DFT results

Task: estimate the r²SCAN result for a neutral C interstitial in GeSiC2 (space group R3m) (28-atom cell).
Answer: net spin moment of the cell 2 μB and largest spin moment on one atom 0.258 μB

Q: What does PBEsol give for a neutral N vacancy defect (Vac_{N}) (site 5 of 8) in GeSi2N4 (space group Pm) (28-atom supercell) (remark: doubtful)?
A: The net spin moment of the cell is 0.247 μB and the largest spin moment on one atom is 0.035 μB.

Task: estimate the LDA result for a B-on-C substitution (B_{C}) in CsCNS (space group Pnma) (x_B = 25%).
Answer: net spin moment of the cell 1 μB and largest spin moment on one atom 0.585 μB

Q: What does PBE give for a neutral N vacancy defect (Vac_{N}) (site 2 of 8) in ordered Ge1.5Si1.5N4 (space group Pm) (28-atom supercell) (remark: doubtful)?
A: The net spin moment of the cell is 0.970 μB.

Q: What does AM05 give for a neutral N vacancy defect (Vac_{N}) in a sheet of ZrNCl (24-atom supercell) (remark: doubtful: the moment doesn't fit the electron count, so bands are partly filled on this k-mesh)?
A: The net spin moment of the cell is 0.556 μB and the largest spin moment on one atom is 0.081 μB.

Q: What does LAK give for a neutral Ge vacancy defect (Vac_{Ge}) (site 12 of 15) in ordered Si0.0625Ge0.9375 (space group P3m1) (48-atom supercell) (remark: doubtful: the moment doesn't fit the electron count, so bands are partly filled on this k-mesh)?
A: The net spin moment of the cell is 0.586 μB and the largest spin moment on one atom is 0.133 μB.

Q: What does LDA give for a neutral In vacancy (site 2 of 2) in YScInN3 (space group P3m1) (36-atom cell) (remark: doubtful: the moment doesn't fit the electron count, so bands are partly filled on this k-mesh)?
A: The net spin moment of the cell is 1.897 μB and the largest spin moment on one atom is 0.245 μB.

Q: What does PBE+D3(BJ) give for As substituting for S in S (space group P3221) (1 in 27)?
A: The net spin moment of the cell is 1 μB and the largest spin moment on one atom is 0.674 μB.

Q: What does PBEsol give for a Sn-on-As substitution (Sn_{As}) in anti-Ruddlesden–Popper Ca4As2O (x_Sn = 10%) (remark: doubtful: the moment doesn't fit the electron count, so bands are partly filled on this k-mesh)?
A: The net spin moment of the cell is 0.775 μB and the largest spin moment on one atom is 0.174 μB.

Task: estimate the mBJ result for a Sb-on-Si substitution (Sb_{Si}) in gamma-Mg2SiO4 (sublattice concentration 1/4) (remark: doubtful).
Answer: net spin moment of the cell 1 μB

Task: estimate the PBEsol result for a neutral Al vacancy defect (Vac_{Al}) in AlSb (32-atom supercell) (remark: doubtful: the moment doesn't fit the electron count, so bands are partly filled on this k-mesh).
Answer: net spin moment of the cell 1.887 μB and largest spin moment on one atom 0.119 μB

Task: estimate the PBEsol result for a neutral In vacancy in InGaP2 (space group P3m1) (36-atom cell) (remark: doubtful).
Answer: net spin moment of the cell 0.246 μB and largest spin moment on one atom 0.046 μB